First-principles data

[RPBE] V5Te4 [C2/m], (20-1) surface: adsorption energy of H by RPBE = 0.56 eV
[RPBE] BiNiO3 [P21/c], (010) surface: adsorption energy of H by RPBE = -1.53 eV, adsorption energy of CH3 by RPBE = -0.21 eV, adsorption energy of H less that of CH3 by RPBE = -1.32 eV
[RPBE] trigonal W2AlSi3 [P3_112], slab: large: adsorption energy of H by RPBE = -0.49 eV, adsorption energy of Cl by RPBE = -1.41 eV, adsorption energy of H less that of Cl by RPBE = 0.93 eV
[RPBE] monoclinic Nb2Te3 (100) [C2/m]: adsorption energy of H by RPBE = 0.44 eV, adsorption energy of N by RPBE = 0.97 eV, adsorption energy of H less that of N by RPBE = -0.533 eV
[RPBE] orthorhombic Nb5Co [Cmmm]: adsorption energy of H by RPBE = -0.79 eV, adsorption energy of OH by RPBE = -1.56 eV, adsorption energy of H less that of OH by RPBE = 0.77 eV
[RPBE] NdAuGa3 [I4mm], (112) surface: adsorption energy of H by RPBE = -0.01 eV
[RPBE] InNb6Te8 [P-6], (10-10) surface: adsorption energy of H by RPBE = -0.87 eV
[RPBE] triclinic ZnNi9O10 (120) [P-1]: adsorption energy of H by RPBE = 0.27 eV